DFT results

cubic perovskite LaAlO₃, +2% biaxial strain in the (111) plane, other dimensions held by DFT (PBEsol) (remark: without LO-TO splitting) => top optical phonon 626 cm⁻¹